Computed values

According to harmonic transition-state theory on RPBE//rev-vdW-DF2, the reaction Ir(EtCp)(chd)* → Ir(chd)* + (EtCp)* on Ir(111) precovered with 7.4 O per nm² (1.61 nm² cell, chd: 1,3-cyclohexadiene) (remark: any barrier to entering the layer is left out; only an estimate, as no saddle converged; may be too fast, as any rise to the separated fragments isn't counted) has a base-10 logarithm of the reaction probability per incident gas molecule at 300 °C, if not blocked by the layer of -23.7.

According to transition-state theory with Eckart tunneling on ωB97M-V//ωB97X-D3(BJ), the gas-phase ligand-exchange reaction MoO(CH3)Cl3 + Al(CH3)3 → MoO(CH3)2Cl2 + Al(CH3)2Cl (remark: not checked against measurements; overstated, as the saddle lies below the reactants) has a base-10 logarithm of the limiting high-pressure rate constant k∞ in cm³ molecule⁻¹ s⁻¹ at 100 °C of -12.9, a base-10 logarithm of the limiting high-pressure rate constant k∞ in cm³ molecule⁻¹ s⁻¹ at 200 °C of -13.6, a base-10 logarithm of the limiting high-pressure rate constant k∞ in cm³ molecule⁻¹ s⁻¹ at 300 °C of -13.9 and a base-10 logarithm of the limiting high-pressure rate constant k∞ in cm³ molecule⁻¹ s⁻¹ at 400 °C of -14.2.

According to DFT (PBEsol), the band of the skeletal bend at N bonded to two C and two Cu (mixed with the symmetric Cu-N stretch of N bonded to two C and two Cu; rock of CH3 bonded to N; one mode per cell) at the reacting site after the step SiMe3(NMe2) → SiMe3* + NMe2* on adsorbate-free Cu(110) (1.1 nm² cell) (remark: such values missed their lab check in r2SCAN+rVV10; the product may have lower forms) has a harmonic normal-mode frequency of 471 cm^-1.

At the HSE06 ΔSCF level, an N atom (bonded to 4 Si at 1.75 to 1.93 Å; 2.1 Å from the defect's centre; 4.2 Å into the amorphous Si3N4 from the interface at the N face (000-1) of GaN) at an N vacancy (charge +1; 4.0 Å into the amorphous Si3N4 from the interface at the N face (000-1) of GaN) in a stack of Si3N4 on the polar faces of GaN (remark: atoms' shifts narrowly missed their lab check; one small model of the interface) shows a XPS binding-energy shift of N 1s from the same atom's defect-free value of 1.94 eV.

At the LAK with a full core hole on r2SCAN geometries level, an O atom (of a hydroxyl; neighbours Ga at 1.89 Å (which has 4 O), Zn at 2.01 Å (4 O), Zn at 2.25 Å (4 O); H at 1.011 Å; 1.01 Å from the defect) at interstitial H (charge +1; as a hydroxyl; nearest metals Ga at 2.3 Å, Zn at 2.4 Å, Zn at 2.5 Å, Ga at 2.7 Å and Ga at 2.8 Å) in amorphous ternary oxide containing gallium and zinc in a mole ratio of 1 to 1 (remark: such values missed their lab check; a learned potential made the glass) shows an E_onset(with defect) − E_onset(without defect) for the same atom's O K-edge absorption of 1.85 eV and a change in oxygen K-edge X-ray absorption centroid energy from that of the same atom without the defect of 1.08 eV.

According to PBE0-D3(BJ)//ωB97X-D3(BJ), the gas-phase ligand exchange SiH2(OCH3)2 + SiH4 → 2 SiH3OCH3 (remark: not checked against measurements) has a reaction enthalpy ΔHr (298 K) of 29.5 kJ mol⁻¹.

At the r2SCAN+rVV10 level, the reaction O-H* + Ni(iPr-amd)2 → O-Ni(iPr-amd)* + HiPr-amd (first ligand exchange; iPr-amd = N,N'-diisopropylacetamidinato) on α-cristobalite SiO2(101) with 4.9 single silanols per nm² (1.63 nm² cell) (remark: the saddle covers only part of the step) shows a ZPE contribution to the surface reaction barrier Ea, referenced to the adsorbed reactant of -0.08 eV and a ZPE contribution to the saddle-point energy relative to the separated reactants of -0.04 eV.

According to r2SCAN+rVV10, interstitial Au in ZnTe (space group F-43m) (remark: this charge state isn't settled) has a net atomic charge of Au from Bader analysis, defect charge state +1 of -0.30 e and a net atomic charge of Au from Bader analysis, defect charge state -1 of -0.71 e.

According to ωB97X-D3(BJ), the product complex of the vapor-phase ligand redistribution PtF6 + BCl3 → PtClF5 + BCl2F (triplet) has an α minus β electron population on the first reactant's atoms of 0.97.

According to r2SCAN meta-GGA, Sr on Hf's site next to a vacancy of O in HfZrO4 (space group Pc) (polar orthorhombic phase, Hf and Zr in alternate (001) planes, charge 0, on the O site with 2 Hf at 2.04 to 2.13 Å and 1 Zr at 2.17 Å) (remark: such values missed their lab check) has an initial-state O 1s core-level shift ΔEB with respect to the perfect crystal for the atom at 2.4 Å from the defect centre of -0.41 eV, an initial-state O 1s core-level shift ΔEB with respect to the perfect crystal for the atom at 2.5 Å from the defect centre of 0.31 eV, an initial-state O 1s core-level shift ΔEB with respect to the perfect crystal for the atom at 2.6 Å from the defect centre of -0.30 eV, an initial-state O 1s core-level shift ΔEB with respect to the perfect crystal for the atom at 2.7 Å from the defect centre of -0.44 eV, an initial-state O 1s core-level binding-energy shift relative to the perfect crystal (single atom 2.9 Å from the defect center, lower value of the 2 inequivalent sites at that distance) of -0.43 eV and an O 1s BE(defective) − BE(pristine), initial state only, single atom, higher-valued of 2 kinds of site at 2.9 Å from the defect centre of 0.21 eV.

According to r2SCAN ΔSCF on HSE06 geometries, an O atom (bonded to 2 Si at 1.59 to 1.61 Å with an angle of 137°; 3.7 Å from the defect's centre; 3.1 Å into the amorphous SiO2 from the interface at the Si face (0001) of 4H-SiC) at a Si dangling bond (backed by three C) with added F (charge 0; at the interface at the Si face (0001) of 4H-SiC) in a stack of nitrided SiO2/4H-SiC (polar faces) (remark: atoms' shifts narrowly missed their lab check; one small model of the interface) has a XPS binding-energy shift of O 1s from the same atom's defect-free value of -0.05 eV.

At the HSE06 hybrid DFT level, the (V_{Ga}–S_{N}) defect complex in wurtzite GaN (charge -1, spin 1/2, about C1 symmetry, nucleus: S with 3 Ga at 2.24 to 2.27 Å, part of the defect, 3.08 Å from the atom with the most spin) shows a CQ(³³S) of 6.26 MHz, an EFG asymmetry (Vxx − Vyy)/Vzz of 0.13, a Voronoi atomic spin population ρ of 0.024 electrons, a s-orbital spin population in the atom's PAW sphere of 0.003 electrons, a p contribution to the site's PAW-sphere spin magnetisation of 0.015 electrons and a d contribution to the site's PAW-sphere spin magnetisation of 0.001 electrons.

At the r2SCAN on r2SCAN+rVV10 geometries level, a surface O atom (bonded to 2 H and Zn; donating an H bond to Cl, donating an H bond to O; 0.6 Å above the adsorbate-free surface's top heavy atom) beside reacted HCl (split into Cl (on Zn) and H (on O)) on hydroxylated w-ZnO(0001) with a bridging OH coverage of 5.6 nm⁻² (coverage 0.92 per nm²) (remark: the slab has an unscreened polarization field; other products may be lower) shows a Bader charge on O in the ground state of -1.33 e and a Bader charge on core-ionised O, counting the hole's positive charge of -1.04 e.

At the PBE0-D3(BJ)/SMD//B3LYP-D4 level, the breaking of the Si-C bond by H2O attack on Si(OSiH3)2(OH)-CH3 (a molecular model of low-k organosilicate) in aqueous media (3 further explicit waters, in pure water, an alternative to the lowest path found, dissociative path) (remark: this method missed its lab check; rough, as a constrained structure stands in for a saddle) shows a largest free energy barrier at 25 °C measured from the reactants or any preceding minimum of 200.1 kJ mol⁻¹.

At the B3LYP-D4/C-PCM level, the second transition state for H3PO4-assisted hydrolysis of the Si–N bond in the SiCN cluster model SiF3-NHCH3 in aqueous solution (3 further explicit waters, etchant at 1 mol/L, associative path; at this point: 2 H transfers) shows a d(Si–N) for the bond to the leaving group of 1.741 Å and a magnitude of the unstable-mode frequency of 429 cm^-1.

According to ωB97X-D3(BJ) (ωB97X-V for some structures), the gas-phase ligand exchange Ni(CH2CHCH2)2 + SiH3N(CH3)2 → Ni(CH2CHCH2)(N(CH3)2) + SiH3CH2CHCH2 has an entropy of reaction at 298 K and 1 bar of 31.5 J/(mol K) and a ZPE contribution to the enthalpy of reaction of -3.7 kJ mol⁻¹.

At the HSE06 ΔSCF on r2SCAN+rVV10 geometries level, a surface O atom (bonded to Zr, and to Ta of the adsorbate; 0.1 Å below the adsorbate-free surface's top heavy atom) beside intact adsorbed TaCl5 on hydroxyl-covered monoclinic ZrO2(-111) with a bridging OH density of 4.5 × 10¹⁴ cm⁻² (coverage 0.75 per nm²) (remark: its lab check passed, but had no case like this; a bond of the surface opens) shows a binding energy Eb of the oxygen 1s level with respect to the vacuum level of the surface without adsorbates (calibrated to one measured line) of 535.01 eV and an oxygen 1s core-electron binding energy shift (ΔCEBE) from the same level in the substrate of 0.38 eV.

At the optB88-vdW//rev-vdW-DF2 level, the reaction Si2Cl6* → SiCl2SiCl3* + Cl* on Co/Si-terminated CoSi(100) precovered with 1.9 (EtCp) per nm² (1.56 nm² cell) (remark: the same calculation in rev-vdW-DF2 missed its lab check on clean surfaces' barriers; the clean surface's cell may differ in width) shows a transition-state energy relative to that on the clean surface, both referenced to the gas phase of 0.03 eV.

According to r2SCAN meta-GGA, polar orthorhombic (Pca21) HfO2 with uncompensated vacancies on 3.12% of the O sites (clamped to the polar phase's (111) plane at +2% biaxial strain, in its own lowest orientation, Hf32O62 cell) (remark: not checked against measurements) has a shortest edge length of the pseudo-cubic unit cell of 5.072 Å, a median of the three pseudocubic lattice parameters of 5.074 Å and a longest edge of the pseudocubic cell of 5.293 Å.

According to r2SCAN+rVV10, wurtzite GaN with Gd on 33.3% of the cation sites ((0001) film at +2% biaxial strain, one quasi-random Ga32Gd16N48 cell, uniform polarization reversal through the layered hexagonal structure) (remark: this method missed its lab check; real films switch at far lower fields) has a forward-switching intrinsic Ec, from the steepest gradient of the energy–polarization path of 25.6 MV/cm and an ideal coercive field from the steepest point of the switching energy profile, backward of 26.0 MV/cm.

At the HSE06 on r2SCAN geometries level, an O atom (bonded to 3 In; 3.89 Å from the defect) at an O vacancy holding two H (charge 0; as two H on metals; the missing O was bonded to 3 In; nearest metals In at 2.0 Å, In at 2.3 Å, In at 2.5 Å, Zn at 2.9 Å and In at 3.4 Å) in amorphous ternary oxide containing indium and zinc in a mole ratio of 5 to 1 (remark: such values missed their lab check; a learned potential made the glass) shows a ¹⁷O NMR quadrupolar coupling parameter C_Q of 5.67 MHz.

At the PBE0-D3(BJ) on r2SCAN+rVV10 geometries level, the reaction Al-O + HCl → Al-Cl + H-O of one molecule with one Al-O bond in amorphous HfAl2O5 (at one 1.68 Å bond picked as typical, with the attacked Al bonded to 4 O, and the leaving O to 2 Al at an angle of 139° to the bond) (remark: a learned potential made the glass) shows a calculated HOMO–LUMO gap at Γ of the initial molecule-free cell of 6.43 eV.

According to rev-vdW-DF2, monolayer HfSSe on monolayer HfSe2, S-Hf-Se from the bottom, in AbC AbC stacking (sites lettered from the bottom, anions in capitals, strained to a common lattice) (remark: not checked against measurements) has a calculated band gap of 0.35 eV.

According to transition-state theory on rev-vdW-DF2//r2SCAN+rVV10, the ligand transfer F* + TiCl4 → Cl* + TiFCl3, which hands Cl to a top Sc atom (originally bonded to 5 F) on ScF3(100) at its fivefold site (1.62 nm² cell) (remark: r2SCAN+rVV10 missed its lab check on barriers; a higher saddle may lie on the way; a lower path may exist; the products lie above the transition state) has a common logarithm of the elementary-step rate constant in s⁻¹ at 150 °C, referenced to the adsorbed state of 5.9, a common logarithm of the elementary-step rate constant in s⁻¹ at 250 °C, referenced to the adsorbed state of 7.4 and a common logarithm of the elementary-step rate constant in s⁻¹ at 350 °C, referenced to the adsorbed state of 8.3.